Simulation summary

crystal & space group & case & theory & atomic volume [Å³/atom] \\
\hline
Zr2TaNbN4 & P-6m2 & +1.5% biaxial strain in the (11-20) plane & PET-OMat-S (machine-learned potential) & 12 \\
Ag3Cu2NiSn2 & Pmm2 & - & DFT (LDA) & 15 \\